Compound; Space group; System; Functional; Remark; Result
In2PbTe4Th; P2/m, No. 10; antimony substitutional on tellurium (Sb_Te) (next to 3 In, 2 Pb and 1 Th), substitution level 1/16; r²SCAN; -; "a 7.984 Å; lattice constant b 4.561 Å; c 8.260 Å; average distance from the impurity site to the 6 nearest atoms 3.167 Å; relative change in volume per atom -1.692 %"
SnZnSeTe; -; sheet; r²SCAN; -; "a 4.095 Å; thickness between the outermost atoms 5.032 Å"
HfPt4S2Se8; Cm, No. 8; -; r²SCAN+D3(BJ); -; "a 13.23 Å; lattice constant b 3.670 Å; c 13.78 Å; crystal density 8.229 g/cm³; mean NN distance 2.482 Å; β (conventional cell) 93.56 °"
Ti3Co4Zn; R-3m; Mn substituting for Ti (14-fold site), 1 in 12; r²SCAN; doubtful; "a 4.141 Å; c 20.33 Å; average distance from the impurity site to the 14 nearest atoms 2.695 Å; relative change in volume per atom -0.844 %"
Ba2LaO6Ru; R-3, No. 148; nitrogen substitutional on oxygen (N_O), substitution level 1/18; r²SCAN; not the ground state; "a 6.022 Å; c 14.92 Å; avg. dopant–NN distance 1.670 Å; relative change in volume per atom 0.495 %"
Ag2GeS4Sb; Pmn2_1, No. 31; selenium substitutional on sulfur (Se_S) (site 2 of 3), substitution level 1/16; r²SCAN; -; "a 9.779 Å; lattice constant b 6.226 Å; c 6.032 Å; average distance from the impurity site to the 4 nearest atoms 2.669 Å; relative change in volume per atom 1.714 %"
CoH6KRb2; Fm-3m, No. 225; -; r²SCAN; -; a 8.360 Å
Ca2CoN2Ni; Pmmm, No. 47; iron substitutional on cobalt (Fe_Co), substitution level 1/4; r²SCAN; doubtful: the cells may be in different spin or electronic states, so their differences needn't come from the stated change; "a 3.604 Å; lattice constant b 3.547 Å; c 6.998 Å; average distance from the impurity site to the 2 nearest atoms 1.854 Å; relative change in volume per atom 2.679 %"